First-principles data

1. O interstitial in low-density amorphous InGaZnO₄ (5.53 g/cm³), at a site where it rests at charge 0 as a peroxide ion, with O bonded to Zn at 1.89 Å, In at 2.10 Å, and O bonded to Ga at 1.88 Å, Zn at 2.13 Å, Fermi level at the conduction band minimum, against ½O2: DD-PBE0 (remark: a learned potential made the glass; not checked against measurements, and a related check on crystals missed; a single hole may be bound too weakly; one site in one model; includes a lasting rearrangement of the glass) E_form, charge state -1 0.09 eV
2. PO adsorbed on the Mo (110) facet: RPBE//rev-vdW-DF2 (remark: the same calculation in rev-vdW-DF2 missed its lab check) formation energy referenced to gas-phase H₂O, PH₃ and H₂ -1.70 eV